First-principles data

tetragonal PbSiC2 (space group #115), with the lattice vectors of SnSiC2
functional: DFT (PBE)
remark: without LO-TO splitting
highest optical phonon frequency at Γ: 726 cm^-1

cadmoselite (cadmium(II) selenide), +2.25% shear deformation between [11-20] and [1-100]
functional: PET-OMat-S (machine-learned potential)
remark: without LO-TO splitting
highest optical phonon frequency at Γ: 174 cm^-1

La2ScTa (space group Pmm2)
functional: MACE-MPA-0 (machine-learned potential)
remark: without LO-TO splitting
highest optical phonon frequency at Γ: 91 cm^-1

orthorhombic SnSiO4 (space group #65), (001)-plane biaxial strain: -0.5%
functional: DFT (LDA)
remark: without LO-TO splitting
highest optical phonon frequency at Γ: 853 cm^-1